formula & space group & case & functional & work function φ [eV] & experiment \\
\hline
Ni$_3$Ga$_4$ & No. 12 & (001) facet, 13.7 Å thin film & PBEsol & 4.47 & - \\
WSiC$_2$ & No. 156 & (11$\bar{2}$0) facet, 4.6 Å thin film & PBE & 4.45 & - \\
Ru$_2$GeSi & No. 4 & (100) facet, 4.8 Å thin film & r2SCAN & 4.54 & - \\
FeB-type TiSi & Pnma & (010) surface, 3.6 Å film & PBEsol & 4.33 & - \\
rutile-type ruthenium oxide & - & (100) facet, 6.7 Å thin film & PBEsol & 5.66 & RuO2 (P42/mnm): work function = 4.95 eV (uniformly oxidised above 600 C) \\
titanium(II) selenide & - & thin (100)-oriented layer, thickness: approx. 10 Å & MS2 & 4.75 & - \\
ScAuGe & No. 186 & (10$\bar{1}$0) facet, 7.5 Å thin film & PBEsol & 4.80 & - \\
1T-rhodium ditelluride & No. 164 & (10$\bar{1}$0) facet, 13.5 Å thin film & PBE & 4.64 & - \\